{"compound": "Ti4Co3IrP4", "space_group": "P-43m", "system": "on the lattice of Ti4Co3IrAs4", "method": "HSE06", "strong-absorption onset (α = 10 μm⁻¹) [eV]": 2.692, "optical reflectance for 589 nm light [%]": 39.48, "real refractive index (589 nm)": 4.382, "real refractive index (193 nm)": 1.779, "k (193 nm)": 1.965}